DFT results

HSE06 gives RhPt4Al5 in P4/m (remark: doubtful: it includes the strain energy of another functional's geometry) a formation energy from the elements of -1.14 eV/atom.

MACE-MPA-0 (machine-learned potential) gives MnNi3TeSe3 in No. 160 a formation energy from the elements of -0.30 eV/atom.

PBEsol gives ZrTi2WN2 in Amm2 a formation energy from the elements of -1.16 eV/atom.

PBEsol gives HfPtGe in No. 62 a formation energy from the elements of -0.96 eV/atom.

LDA predicts that Ag2HgSnS3Te in No. 8 (remark: doubtful: it includes the strain energy of another functional's geometry) has a formation energy from the elements of -0.24 eV/atom.

PBEsol gives GaB2P3 in No. 44 a formation energy from the elements of -0.29 eV/atom.

MACE-MPA-0 (machine-learned potential) predicts that Ag2HgGeS2Te2 in No. 5 has a formation energy from the elements of -0.17 eV/atom.

HSE06 gives Cr8N in No. 136 (remark: doubtful: it includes the strain energy of another functional's geometry) a formation energy from the elements of 0.88 eV/atom.

HSE06 predicts that Ba5Ag in No. 123 (remark: doubtful: it includes the strain energy of another functional's geometry) has a formation energy from the elements of -0.05 eV/atom.

PET-MAD-S 1.6 (machine-learned potential) gives Ga5NP4 in No. 44 a formation energy from the elements of -0.44 eV/atom.

PBEsol gives Cr5Ir in P4/mmm a formation energy from the elements of 0.02 eV/atom.

HSE06 predicts that Cs2PbCl6 in P-3m1 has a formation energy from the elements of -1.40 eV/atom.

PET-OMat-S (machine-learned potential) predicts that InAl2N3 in No. 44 has a formation energy from the elements of -0.92 eV/atom.

SevenNet-0 (machine-learned potential) predicts that La3Rh2InGa2 in Amm2 has a formation energy from the elements of -0.71 eV/atom.

r²SCAN gives CsKS in No. 62 a formation energy from the elements of -1.27 eV/atom.

vdW-DF3-opt2 predicts that Sr4Mg3Al in No. 123 (remark: doubtful: it includes the strain energy of another functional's geometry) has a formation energy from the elements of -0.11 eV/atom.

TM predicts that BaAu3In3 in No. 59 (remark: doubtful: it includes the strain energy of another functional's geometry) has a formation energy from the elements of -0.45 eV/atom.

HSE06 gives RuNbO4 in No. 109 (remark: doubtful: it includes the strain energy of another functional's geometry) a formation energy from the elements of -2.01 eV/atom.

PBEsol gives MgZr2ScRu2 in No. 107 a formation energy from the elements of -0.40 eV/atom.

PET-OMAD-S (machine-learned potential) gives YIr4Ga6 in No. 121 a formation energy from the elements of -0.55 eV/atom.

PBEsol gives Al4Se3S2 in No. 12 a formation energy from the elements of -0.76 eV/atom.

optB88-vdW predicts that LiBa2RuO6 in No. 225 (remark: doubtful: it includes the strain energy of another functional's geometry) has a formation energy from the elements of -2.32 eV/atom.

r2SCAN+D4 predicts that a nanosheet of Sb2S2Te in No. 166 (layer number N = 1) has a formation energy from the elements of -0.13 eV/atom.

r²SCAN predicts that Ba2SnGe in No. 38 has a formation energy from the elements of -0.77 eV/atom.